tantalum nitride [P-6m2, #187], P(i), minimum-energy P_N kick-out configuration, P adjacent to 1 N and 6 Ta, N host atoms displaced from lattice sites, P from P2 gas by r2SCAN+rVV10 on rescaled r2SCAN geometries (remark: not checked against measurements; the small cell strains the interstitial, raising its energy) → solution energy without ZPE correction 6.23 eV, zero-point-corrected dissolution energy (zero-point term from r²SCAN) 6.30 eV
amorphous phase of In-Ga-Zn-O with 4:2:3 cation stoichiometry, O atom (bonded to 1 In and 3 Ga; 2.80 Å from the defect) at an O vacancy with one H 2.8 Å away (charge -1; as H on metal; the missing O was bonded to 3 In; the metals nearest to the vacant site are In at 1.9 Å, In at 2.0 Å, In at 2.5 Å, In at 3.1 Å and In at 3.2 Å) by r2SCAN meta-GGA (remark: such values missed their lab check; a learned potential made the glass; metals trap two of the electrons, and in HSE06 such forms are almost never as stable as charge +1) → NQCC C_Q for ¹⁷O -3.58 MHz, asymmetry parameter η of the electric field gradient tensor 0.41
F-43m phase of ZnTe with Br-for-Te substitution at 6.25% of the Te positions (doping level 1.1×10²¹ cm⁻³), ordered neutral dopants, r2SCAN+rVV10 lattice parameters of the pristine host, spin-orbit coupling neglected by r2SCAN meta-GGA (remark: the same calculation in HSE06 missed its lab check) → computed ΔEg (undoped host, same electron density, jellium background) -0.015 eV
low-cristobalite SiO2 (101) facet terminated by single silanols at 4.9/nm², surface O atom (bonded to H and Si, and to Ga of the adsorbate; donating an H bond to O; 0.3 Å below the adsorbate-free surface's top heavy atom) beside intact adsorbed GaMe2Cl, 0.61 nm⁻² coverage by HSE06 ΔSCF on r2SCAN+rVV10 geometries (remark: its lab check passed, but had no case like this) → O 1s core-level binding energy (CLBE, from the surface's pre-adsorption vacuum level, aligned to one measured peak) 539.13 eV, O 1s binding energy shift relative to the substrate peak 1.18 eV
zincblende gallium arsenide [F-43m, #216], Sn(As), charge 0, spin 1/2, about C1 symmetry, nucleus: As with 4 Ga at 2.45 to 2.47 Å, 4.05 Å from the atom with the most spin by HSE06 hybrid DFT (remark: probably depends on the cell's size; sensitive to the k-mesh) → quadrupole coupling constant e²qQ/h of ⁷⁵As 18.1 MHz, ηQ 0.54, integrated spin magnetization in the atom's Voronoi volume 0.054 electrons, site-projected net spin of s character (PAW sphere) 0.001 electrons, spin-up minus spin-down p occupation in the atom's PAW sphere 0.031 electrons, d-orbital spin population in the atom's PAW sphere 0.001 electrons
CaF2 (111) surface, reaction Ca* + 2 F* + HI(g) → Ca vacancy + CaFI(g) + HF(g) at a top Ca atom (originally bonded to 7 F), cell area 1.52 nm² by HSE06-D3(BJ)//r2SCAN+rVV10 (remark: r2SCAN+rVV10 missed its lab check on which materials etch) → total reaction energy per atom removed 5.97 eV
reaction 13/5 Ti5Si3(s) + SiCl4(g) → 11/5 Ti5Si4(s) + 2 TiCl2(s) by optB88-vdW//rev-vdW-DF2 (remark: not checked against measurements) → E_elec(products) − E_elec(reactants) -3.99 eV, thermodynamic driving force as ΔG of reaction at 200 °C, each gas at 1 bar -2.81 eV, thermodynamic driving force as ΔG of reaction at 300 °C, each gas at 1 bar -2.58 eV, thermodynamic driving force as ΔG of reaction at 400 °C, each gas at 1 bar -2.36 eV
exchange reaction IrCl3(g) + SiH2Cl2(g) → IrHCl2(g) + SiHCl3(g) by ωB97M-V//ωB97X-D3(BJ) (remark: not checked against measurements; strong spin-orbit coupling is left out) → ΔrH(298 K) -124.5 kJ/mol, Gibbs free energy of the products relative to the reactants at 100 °C and 1 bar -122.5 kJ/mol, Gibbs free energy of the products relative to the reactants at 200 °C and 1 bar -122.3 kJ/mol, Gibbs free energy of the products relative to the reactants at 300 °C and 1 bar -122.1 kJ/mol, Gibbs free energy of the products relative to the reactants at 400 °C and 1 bar -122.0 kJ/mol
cubic zinc selenide, Cr(Zn), M_tot = 3 μ_B at q = +1, M_tot = 4 μ_B at q = 0 by r2SCAN meta-GGA (remark: such values missed their lab check) → emission linewidth at 0 K for electron capture by the +1 charge state 0.17 eV, full width at half maximum of the emission band at 0 K for hole capture at charge 0 0.15 eV
Cl at the coincidence interface of Ru(0001) with β-Si3N4(0001), area per solute 1.58 nm², supercell with 25:3 surface cells, rotation angle 30°, in-plane strains in Si3N4 of 2.6% and 2.6% by RPBE (remark: the same calculation in r2SCAN missed its lab check; an idealized interface, with no sites tried inside the Si3N4; the fracture surfaces are metastable) → change in Griffith work of interfacial separation per solute atom (Rice-Wang, negative if embrittling), solute on the ruthenium fracture surface -2.95 eV
aqueous-phase reaction of H3PO4, aided by H3O⁺, with the silicon nitride model compound Si(OH)F2-NHSiH3 to break the Si–N bond, 3 extra explicit H2O, [preassociated etchant] = 1 M, associative mechanism by PBE0-D3(BJ)/SMD//B3LYP-D4 (remark: this method missed its lab check; ωB97M-V's Si-N barriers are far below those from measured etch rates) → maximum Gibbs energy rise from the reactants or any minimum to a later transition state at 25 °C 54.5 kJ/mol, common logarithm of the transition-state theory (TST) rate per bond per second with 1 molar pre-associated etchant at 25 °C 3.3
monoclinic hafnia [P21/c, #14], nearest-neighbor La(Hf)–W(Hf) pair, charge -1, spin 1, about C1 symmetry, nucleus: W with 7 O at 1.97 to 2.21 Å, part of the defect and with the most spin by r2SCAN on HSE06 geometries → integrated spin magnetization in the atom's Voronoi volume 1.443 electrons
hexagonal lanthana, nearest-neighbor F(O)–V(O) pair, charge -1, spin 1, on the O site with 6 La at a mean 2.73 Å and the O site with 4 La at a mean 2.39 Å, about Cs symmetry, nucleus: La with 7 O at 2.36 to 2.78 Å, 5.37 Å from the atom with the most spin, mean of 2 alike by DD-PBE0 on HSE06 geometries → integrated spin magnetization in the atom's Voronoi volume 0.021 electrons
the aqueous reaction H2O + Ga(OH)2(OGaCl2(H2O))(H2O) → GaCl2(OH)(H2O) + Ga(OH)3(H2O), undissociated molecules at 1 mol/L in pure water, no explicit solvent by ωB97M-V/SMD//B3LYP-D4 (remark: checked against only a few measurements) → reaction free energy at 25 °C 38.1 kJ/mol, reaction energy (electronic, no ZPE or thermal corrections) 62.8 kJ/mol
amorphous indium-gallium oxide (1:2 In:Ga), O atom (bonded to 1 In and 3 Ga; to 3 Ga without the defect; 3.34 Å from the defect) at interstitial H (charge -1; as a hydroxyl; nearest metals Ga at 2.4 Å, Ga at 2.6 Å, In at 2.6 Å, Ga at 2.7 Å and In at 3.0 Å) by r2SCAN meta-GGA (remark: not checked against measurements; a learned potential made the glass; metals trap two of the electrons, and in HSE06 such forms are almost never as stable as charge +1; without the cell's charged background, about 0.2 eV higher per unit of positive charge; with the core hole its sign may differ) → initial-state O 1s core-level binding energy shift relative to the O average in the defect-free film 0.91 eV, O 1s binding energy shift in the initial-state approximation, relative to the same atom without the defect 0.16 eV
RuTi [Pm-3m], Sn on Ru's site by RPBE on r2SCAN geometries (remark: not checked against measurements) → dissolution energy of Sn with elemental bulk Sn and Ru as reference states 1.98 eV
RuSi [Pm-3m], in tension along [221], other stresses relaxed by DFT (PBEsol) (remark: past the first instability in r2SCAN) → true stress at 7.5% elongation 15.2 GPa, true stress at 10% elongation 18.4 GPa, true stress at 12.5% elongation 20.6 GPa, true stress at 15% elongation 22.0 GPa, true stress at 17.5% elongation 22.7 GPa, true stress at 20% elongation 23.1 GPa
the reaction SiI2CH3* → SiICH3* + I* on Si-terminated Mo5Si3(110) by rev-vdW-DF2 (remark: this method missed its lab check) → Ea from the adsorbed reactant 0.15 eV
O interstitial defect in amorphous In2O3, where at net charge 0 the defect is a peroxide dumbbell, its two O ends bound to In at 2.12/2.20 Å and 2.17/2.21 Å respectively by HSE06 hybrid DFT (remark: a learned potential made the glass; not checked against measurements, and a related check on crystals missed; one site in one model; includes a lasting rearrangement of the glass) → (0/2-) defect level above the top of the valence band 1.38 eV
amorphous indium-gallium oxide (1:5 In:Ga), O atom (bonded to 1 In and 2 Ga; 3.90 Å from the defect) at an O vacancy with one H 4.1 Å away (charge +1; as H on metal; the missing O was bonded to 3 Ga; the metals nearest to the vacant site are Ga at 2.2 Å, Ga at 2.6 Å, Ga at 2.9 Å, Ga at 3.1 Å and Ga at 3.1 Å) by r2SCAN meta-GGA (remark: not checked against measurements; a learned potential made the glass; without the cell's charged background, about 0.2 eV higher per unit of positive charge; with the core hole its sign may differ) → initial-state O 1s core-level binding energy shift relative to the O average in the defect-free film 0.34 eV, O 1s binding energy shift in the initial-state approximation, relative to the same atom without the defect 0.42 eV
Rh atom dissolved interstitially in amorphous Ta2O5, q = 0 e, averaged over the simulation cells by r2SCAN meta-GGA (remark: a learned potential made the glass) → Bader charge of Rh in the initial state of the migration 0.36 e, M_tot (initial state of migration) 1 μB, d_min(Rh–X), X = any atom, migration initial state 2.11 angstrom, glass strain energy at the initial minimum of the migration path 0.85 eV
wurtzite zinc oxide, nearest-neighbor Ag(Zn)–F(O) pair, charge +1, spin 1/2, about Cs symmetry, nucleus: Zn with 4 O at 1.96 to 1.99 Å, 3.25 Å from the atom with the most spin, mean of 2 alike by HSE06 hybrid DFT (remark: the isotropic part lacks core polarization) → isotropic part of the zinc-67 hyperfine coupling -5.11 MHz, axial component (A∥ − A_iso)/2 of the ⁶⁷Zn hyperfine tensor -0.41 MHz
ordered Mg0.25Zn0.75Se [P-43m, #215], Sb(Zn), atomically ordered alloy by r2SCAN meta-GGA → unpaired electron count at charge +2 1, unpaired electron count at charge +1 0.0, unpaired electron count at charge 0 1, unpaired electron count at charge -1 0.0, local magnetic moment on the Sb atom in charge state +2, within its PAW sphere 0.09 μB, local magnetic moment on the Sb atom in charge state 0, within its PAW sphere 0.30 μB
reaction CH3C(O)OOH + Si(OH)(GeH3)2(SiH3) → CH3COOH + Si(OH)(GeH3)(SiH3)(OGeH3) in aqueous solution, solutes in molecular (undissociated) form, 1 M in pure water, implicit solvation only by LC-ωPBE-D3(BJ)/SMD//B3LYP-D4 (remark: checked against only a few measurements) → reaction free energy at 25 °C -442.5 kJ/mol